Simulation summary

[PET-OMat-S (machine-learned potential)] NiAs-type SnCu [P63/mmc], neutral Cu vacancy, 32-atom cell, Cu-rich: defect formation energy = 0.50 eV
[PET-OMat-S (machine-learned potential)] In2AlAs2Sb [Imm2, no. 44], neutral Al vacancy, 30-atom cell, from the pure elements: defect formation energy = 2.49 eV
[r2SCAN+SOC] Ti5Nb [P6/mmm, no. 191], neutral Nb-on-Ti antisite defect (14-fold site), 36-atom cell, Ti-rich (remark: doubtful: it includes the strain energy of another functional's geometry): defect formation energy = 0.16 eV
[LDA] Ti3Co3Ge2Si [P3, no. 143], neutral interstitial C atom, 27-atom cell, from the pure elements (remark: doubtful: it includes the strain energy of another functional's geometry): defect formation energy = 0.59 eV
[r2SCAN+rVV10] WMoSe3Te [P3m1], neutral W vacancy, 24-atom cell, from the pure elements (remark: doubtful: it includes the strain energy of another functional's geometry): defect formation energy = 3.16 eV
[r²SCAN] wurtzite MgO [P63mc, no. 186], neutral Mg vacancy, 36-atom cell, O-rich: defect formation energy = 3.55 eV
[PBEsol] wurtzite Si0.5Ge0.5, neutral Si-on-Ge antisite defect, 48-atom cell, Ge-rich (remark: doubtful: it includes the strain energy of another functional's geometry): defect formation energy = -0.09 eV
[PBEsol] ordered Zr0.5Ti0.5H2 [C2/m, no. 12], neutral Ti vacancy, 24-atom cell, from the pure elements: defect formation energy = 2.87 eV
[r²SCAN] K2Mg3Ga3 [R3m], neutral Mg vacancy (next to 4 Ga and 4 K), 32-atom cell, from the pure elements (remark: doubtful: it includes the strain energy of another functional's geometry): defect formation energy = -1.41 eV
[LDA] Pb2Bi2Te5 [P-3m1, no. 164], neutral Pb interstitial, 36-atom cell, from the pure elements (remark: doubtful: it includes the strain energy of another functional's geometry): defect formation energy = 0.03 eV
[PET-OMAD-S (machine-learned potential)] tetragonal WSi2, neutral interstitial N atom, 27-atom cell, Si-rich: defect formation energy = 2.61 eV
[PBEsol] CaF2 [Fm-3m], neutral F vacancy, 24-atom cell, Ca-rich: defect formation energy = 0.68 eV
[PBE] Ga5AlN6 [Cm], neutral Ga vacancy (site 1 of 5), 24-atom cell, from the pure elements: defect formation energy = 6.92 eV
[LDA] GeSSe, neutral S-on-Se antisite defect in a sheet, 36-atom cell, from the pure elements: defect formation energy = -0.46 eV
[LDA] YIn2GaN4 [Cm, no. 8], neutral Ga vacancy, 32-atom cell, from the pure elements (remark: doubtful: it includes the strain energy of another functional's geometry): defect formation energy = 7.24 eV
[PBEsol] GeSi2N4 [Pm, no. 6], neutral N vacancy (site 1 of 8), 28-atom cell, from the pure elements: defect formation energy = 5.27 eV
[PBE] ordered NbS1.5Se0.5 [P3m1, no. 156], neutral Se-on-S antisite defect (site 1 of 3), 24-atom cell, from the pure elements (remark: doubtful: it includes the strain energy of another functional's geometry): defect formation energy = 0.42 eV
[PBE] Ga3AsSb2 [Cm, no. 8], neutral interstitial H atom, 30-atom cell, from the pure elements (remark: doubtful): defect formation energy = 1.01 eV
[MACE-MPA-0 (machine-learned potential)] ordered Ta5Ge1.5Si1.5 [Fmm2, no. 42], neutral Ta vacancy (next to 2 Ge, 3 Si and 6 Ta), 32-atom cell, from the pure elements: defect formation energy = 2.65 eV
[PBEsol] Li3SrGaTe4 [P-43m], neutral Te vacancy, 36-atom cell, from the pure elements (remark: doubtful: it includes the strain energy of another functional's geometry): defect formation energy = 1.57 eV
[PBE] In4YGaAl6N12 [P1, no. 1], neutral N vacancy (site 8 of 12), 24-atom cell, from the pure elements (remark: doubtful: it includes the strain energy of another functional's geometry): defect formation energy = 4.52 eV
[r²SCAN] In2AlAs3 [P3m1, no. 156], neutral As vacancy (site 1 of 6), 48-atom cell, from the pure elements (remark: doubtful: it includes the strain energy of another functional's geometry): defect formation energy = 3.85 eV
[MACE-MPA-0 (machine-learned potential)] Lu2O3 [Ia-3], neutral O vacancy, 40-atom cell, O-rich: defect formation energy = 5.17 eV
[PET-OMat-S (machine-learned potential)] TaMnB4 [R3m, no. 160], neutral Ta-on-Mn antisite defect, under +1% of biaxial strain in the (0001) plane, 24-atom cell, from the pure elements: defect formation energy = 0.17 eV